Calculations on C2H9ClFeN3O3S (#2) with r²SCAN+rVV10 yield a formation enthalpy of -0.45 eV/atom. Calculations on Ba2PdH4 (Pnma) with r²SCAN yield a formation enthalpy of -0.63 eV/atom. With r²SCAN+rVV10, we obtain for Ca2AsAt (#166) a formation enthalpy of -1.55 eV/atom. Calculations on Ti3Pd2Zn (Pmmm) with r²SCAN yield a formation enthalpy of -0.44 eV/atom. With r²SCAN+U+rVV10, we obtain for CrCs2Cl4F2 (#12) a formation enthalpy of -2.10 eV/atom. Calculations on Sc5AuGa4 intermetallic (#123) with r²SCAN yield a formation enthalpy of -0.68 eV/atom. Calculations on Rb3OBr (Pnma) with r²SCAN+rVV10 yield a formation enthalpy of -1.48 eV/atom. Calculations on YMg2Ga9 intermetallic (#123) with r²SCAN yield a formation enthalpy of -0.19 eV/atom. With r²SCAN+rVV10, we obtain for vanadium sulfide (VS2) (#166) a formation enthalpy of -1.03 eV/atom. With r²SCAN+rVV10, we obtain for C30H24N4 (#2) a formation enthalpy of 0.01 eV/atom. With r²SCAN, we obtain for Ba3ZnAl4 (Pmmn) a formation enthalpy of -0.28 eV/atom. With r²SCAN, we obtain for potassium protactinium vanadium oxide (KPaVO5) (#15) a formation enthalpy of -3.06 eV/atom. With r²SCAN, we obtain for Sr2AgPtO6 (P21/c) a formation enthalpy of -1.49 eV/atom. With r²SCAN+U, we obtain for Cr3AmB4O12 (#5) a formation enthalpy of -2.68 eV/atom. Calculations on C24H34Cl4N2O4Ti (#2) with r²SCAN+rVV10 yield a formation enthalpy of -0.34 eV/atom. With r²SCAN, we obtain for samarium rhodium silicide (SmRh3Si2) (#191) a formation enthalpy of -1.09 eV/atom.